Simulation summary

formula  symmetry  case  method  remark  result  observed
black As  -  -  DFT-LDA  -  density of electronic states g(E) within roughly 0.4 eV on either side of the Fermi level 0.135 states/eV per atom  -
trigonal C2 Si1 Ti1  P3m1  -  HSE06+D3(BJ)  -  calculated width of the largest electronic gap close to E_F 1.893 eV; calculated HOMO-LUMO gap 1.893 eV  -
orthorhombic Al1 As1 I1 Na1  Fmmm  -  GGA-PBE  -  formation energy from the elements -0.50 eV per atom  -
D019 LaAl3  -  (0001) face, thickness t = 9.2 Å  WC  doubtful  density of electronic states g(E) within roughly 0.2 eV on either side of the Fermi level 0.553 states/eV per atom  -
hexagonal Hf1 Si1  P63/mmc  (10-10) face, thickness t = 12.9 Å  GGA-PBE  -  surface energy 1.34 J/m²  -
hexagonal Li1 Nb1 O2  P63/mmc  neutral oxygen-site vacancy, 32-atom simulation cell  HSE06@PBE  -  calculated width of the largest electronic gap close to E_F 1.800 eV; calculated HOMO-LUMO gap 1.800 eV  -
orthorhombic Cd2 Ge1 O8 Sn1 Zn2  Pmm2  -  GGA-PBEsol  -  electron effective mass m* 0.16 m_0  -
tetragonal Ag1 Cu1  P4/nmm  cadmium substitutional on copper, x_Cd = 12.5%  r²SCAN  doubtful: the k-mesh, or the interpolation on it, may be too coarse  density of electronic states g(E) within roughly 0.4 eV on either side of the Fermi level 0.259 states/eV per atom  -
Y2Sc2InN5  C2/m  (100) surface, 4.8 Å film  HSE  -  calculated band gap 0.00 eV  -
trigonal Ag1 Al6 Co1 Cu2  P3m1  (11-20) face, thickness t = 8.3 Å  PET-OMat-S (machine-learned potential)  -  surface energy 1.15 J/m²  -
monoclinic Al3 As2 In3 P1 Sb3  Cm  -  MACE-MPA-0+D3(BJ) (machine-learned potential)  -  formation energy from the elements -0.16 eV per atom  -
trigonal Al5 As2 Ga1 N4  P3m1  -  PBE+D3(BJ)  -  density of electronic states g(E) within roughly 0.4 eV on either side of the Fermi level 0.128 states/eV per atom  -
monoclinic Bi1 Se4 V1  P2/m  freestanding sheet, layer number N = 1  PBE+D3(BJ)  -  distance between the outermost atomic planes 3.234 angstrom; a 3.544 angstrom; b lattice parameter 6.898 angstrom  -
hexagonal LiO  P63/mmc  neutral lithium-site vacancy (site 2 of 2), 32-atom simulation cell  GGA-PBE  -  average displacement of first-nearest-neighbor atoms away from the defect site 0.015 angstrom; maximum change in position of a host atom 0.101 angstrom  -
LiAgCl2  Pmmn  -  r²SCAN  -  m_h* (harmonic average over directions) 0.983 m_0  -
tetragonal Cd1 Mg4 S5  I-4m2  (100) face, thickness t = 8.1 Å  HSE  -  calculated smallest valence-to-conduction band gap at the same k-point 3.693 eV  -
C54 TiGe2  Fddd  (100) face, thickness t = 7.5 Å  PBE+rVV10L  -  density of electronic states g(E) within roughly 0.2 eV on either side of the Fermi level 0.840 states/eV per atom  -
Co  -  (110)-oriented film, roughly 9 angstroms thick  DFT-LDA  -  total magnetic moment per atom 1.65 μB/atom  -
willemite-II Si3N4  -  indium substitutional on silicon, 1 in every 12 substituted  SCAN  -  calculated HOMO-LUMO gap 0.000 eV  -
trigonal Al3 Ga2 In1 N6  P3m1  silicon substitutional on nitrogen (site 6 of 6), 1 in every 18 substituted  GGA-PBEsol  -  total spin magnetic moment of the cell 1 μ_B; max. atomic spin moment m_s 0.196 μ_B  -
tetragonal Ge4 Pb1 Si2 Sn1  I-4  -  GGA-PBEsol  -  average volume per atom 25.1 Å³ per atom  -
B3 TiC  -  (110) face, thickness t = 10.0 Å  HSE  -  calculated smallest valence-to-conduction band gap at the same k-point 1.145 eV  -
anatase HfO2  -  (001) face, thickness t = 13.2 Å  HSE  -  calculated smallest valence-to-conduction band gap at the same k-point 5.182 eV  bulk HfO2 (phase not stated): smallest direct gap = 5.9 eV
rutile GeO2  P42/mnm  (100) face, thickness t = 8.9 Å  HSE  -  ionization potential 9.81 eV  -
trigonal Cu5 Pt1  P-3m1  -  GGA-PBEsol  -  average volume per atom 12.3 Å³ per atom  -
rhombohedral Cl6 Pb1 Ti1  R3  freestanding sheet, layer number N = 1  DFT-LDA  -  formation energy from the elements -1.56 eV per atom  -
ZrSiS  Cmme  P substituting for S, under +1.6% of biaxial strain in the (110) plane, 1 in 8  GGA-PBEsol  -  a 4.952 angstrom; b lattice parameter 5.050 angstrom; c 8.170 angstrom; ⟨d_NN⟩ (dopant site, 5-fold coordination) 2.686 angstrom; relative change in mean atomic volume 0.122 %  -
monoclinic Al6 As5 P1  Pm  -  PET-OMat-S (machine-learned potential)  -  average volume per atom 23.1 Å³ per atom  -
orthorhombic Co2 Fe3 Mn1 Ni10  Pmm2  two widely spaced dopants  r²SCAN  doubtful: it includes the strain energy of another functional's geometry  E_int of the pair (< 0 for attraction) -0.277 eV  -
monoclinic As3 Cd2 P1  C2  -  DFT-LDA  -  polycrystalline longitudinal sound velocity 3.814 km/s; polycrystalline transverse sound velocity 2.053 km/s; Debye temperature from elastic constants 238.9 K  -
Si-I  -  (110) face, slab thickness 11.5 Å, H-passivated  HSE06@PBE  -  conduction band minimum below the vacuum level 3.44 eV  -
rhombohedral C1 Ge1 Si2  R3m  neutral carbon-site vacancy, 28 atoms per supercell, pure elements as reference  GGA-PBEsol  -  E_form -1.54 eV  -